Q: What does PET-OMat-S (machine-learned potential) give for BAl3P3As in Pmm2?
A: The formation energy from the elements is -0.3 eV atom⁻¹.

Task: estimate the r2SCAN meta-GGA result for VRu3 in P63/mmc.
Answer: mean atomic volume 13 Å^3/atom